Computed values

compound, space group, system, theory, remark, result
Mg2Ir5CuB2, P4/mbm, "Pt substituting for Ir (4-fold site), 1 in 20", DFT-LDA, doubtful, density of states within about 0.4 eV of the Fermi level 0.481 states/eV per atom
B2 PdCu, Pm-3m, -, r²SCAN, -, density of states within about 0.4 eV of the Fermi level 1.016 states/eV per atom
LaFeIn5, P4/mmm, "Hg substituting for In (12-fold site), 1 in 20", r²SCAN, not the ground state, density of states within about 0.4 eV of the Fermi level 0.527 states/eV per atom; spin polarisation near the Fermi level -20.47 %; net spin moment of the cell 8.451 μB; largest spin moment on one atom 2.545 μB
tetragonal MnCr5Si2, P-4m2, "point defect Si_Cr⁰ (site 2 of 2), 32-atom supercell", GGA-PBEsol, -, density of states within about 0.4 eV of the Fermi level 0.778 states/eV per atom
tetragonal Ga2ZnMn, P4/mmm, "point defect Mg_Mn, 1 in every 8 substituted", r²SCAN, -, density of states within about 0.4 eV of the Fermi level 0.241 states/eV per atom; spin polarisation near the Fermi level 3.49 %; net spin moment of the cell 4.123 μB; largest spin moment on one atom 3.450 μB
rhombohedral CuY2Mg3, R-3m, "point defect Ag_Cu, 1 in every 4 substituted", GGA-PBEsol, -, density of states within about 0.4 eV of the Fermi level 0.963 states/eV per atom
cubic AlCuRhHf, F-43m, -, HSE, -, density of states within about 0.4 eV of the Fermi level 0.445 states/eV per atom
monoclinic GeSi7C7Sn, Cm, "point defect Va_Si⁰ (site 4 of 7), 48-atom supercell", SG4, -, density of states within about 0.4 eV of the Fermi level 0.107 states/eV per atom
rhombohedral Al7Cu2Y2Ca, R-3m, -, DFT-LDA, -, density of states within about 0.4 eV of the Fermi level 0.411 states/eV per atom
trigonal W3TaS5Se3, P3m1, "point defect Va_W⁰ (site 3 of 3), 36-atom supercell", SOGGA, -, density of states within about 0.4 eV of the Fermi level 0.360 states/eV per atom
cubic RuV7, Im-3m, -, MS1, -, density of states within about 0.4 eV of the Fermi level 1.296 states/eV per atom
orthorhombic ordered Ta0.125Nb0.875P, Cmm2, -, r2SCAN+SOC, -, density of states within about 0.4 eV of the Fermi level 0.210 states/eV per atom
tetragonal Zn6Au8FeMn, I4/mmm, -, r2SCAN-L, -, density of states within about 0.4 eV of the Fermi level 0.358 states/eV per atom; spin polarisation near the Fermi level -25.24 %; largest spin moment on one atom 4.052 μB
tetragonal Pd4LaCa3, P4/mmm, -, r²SCAN, -, density of states within about 0.4 eV of the Fermi level 0.351 states/eV per atom
ZrTiSe4, P2/m, "Bi substituting for Se (next to 2 Ti and 1 Zr), 6.25% Bi", r2SCAN+D3(BJ)+SOC, -, density of states within about 0.4 eV of the Fermi level 0.341 states/eV per atom
orthorhombic FeMn5C2, Pmn21, -, r²SCAN, -, density of states within about 0.4 eV of the Fermi level 1.105 states/eV per atom
rhombohedral AlAg, R-3m, "point defect Ga_Al (next to 3 Ag and 9 Al), 1 in every 16 substituted", GGA-PBEsol, -, density of states within about 0.4 eV of the Fermi level 0.279 states/eV per atom
rhombohedral Al8C3N4, R-3m, -, DFT-LDA, -, density of states within about 0.4 eV of the Fermi level 0.091 states/eV per atom
orthorhombic Co6MoTi, Pmm2, "point defect Mo_Ti⁰, 32-atom supercell", r²SCAN, doubtful, density of states within about 0.4 eV of the Fermi level 0.834 states/eV per atom; spin polarisation near the Fermi level -40.47 %; net spin moment of the cell 27.26 μB; largest spin moment on one atom 1.618 μB
WPd12In3, P4/mmm, "neutral Pd vacancy (site 3 of 5), 32-atom cell", HSE, -, density of states within about 0.4 eV of the Fermi level 0.285 states/eV per atom
orthorhombic AlAu2Ag6, Immm, -, HSE, -, density of states within about 0.4 eV of the Fermi level 0.237 states/eV per atom; energy of mixing from Ag8Al and Au8Al in the I4/mmm structure -31.88 meV/atom
L12 TaCo3, Pm-3m, "Mg substituting for Ta, 1 in 8", HSE03, -, density of states within about 0.4 eV of the Fermi level 0.362 states/eV per atom
tetragonal Zr2Si, I4/mcm, "point defect Mg_Zr, 1 in every 16 substituted", GGA-PBEsol, -, density of states within about 0.4 eV of the Fermi level 0.666 states/eV per atom
monoclinic BiAg2Pd5, C2/m, "point defect Va_Ag⁰, 32-atom supercell", HSE, -, density of states within about 0.4 eV of the Fermi level 0.272 states/eV per atom
monoclinic ordered MoSi0.5Ge1.5, Cm, "point defect Va_Ge⁰ (next to 5 Ge and 5 Mo), 36-atom supercell", r²SCAN, -, density of states within about 0.4 eV of the Fermi level 0.357 states/eV per atom
tetragonal Pt4Y2Ge3Si, P-4m2, "point defect Ge_i⁰, 30-atom supercell", GGA-PBEsol, -, density of states within about 0.4 eV of the Fermi level 0.335 states/eV per atom
tetragonal IrTiO4, I41md, -, v2-sregTM, -, density of states within about 0.4 eV of the Fermi level 0.422 states/eV per atom
tetragonal Al21Pt8, I41/a, "point defect Ga_Pt (10-fold site), 1 in every 16 substituted", MN12-SX, -, density of states within about 0.4 eV of the Fermi level 0.172 states/eV per atom
orthorhombic In3RhMg2, Pmma, "point defect Mg_Rh⁰, 24-atom supercell", HSE, -, density of states within about 0.4 eV of the Fermi level 0.248 states/eV per atom
β-ZrSi, Cmcm, -, GGA-PBEsol, -, density of states within about 0.4 eV of the Fermi level 0.334 states/eV per atom
Hf6TiC5N2, Cm, "neutral C vacancy (site 1 of 5), 42-atom cell", GGA-PBEsol, "doubtful: the average over energy may be far from the value at the Fermi level itself, and can even change the other way", density of states within about 0.4 eV of the Fermi level 0.201 states/eV per atom
rhombohedral IrSr6Ba8, R-3, -, GGA-PBEsol, -, density of states within about 0.4 eV of the Fermi level 1.308 states/eV per atom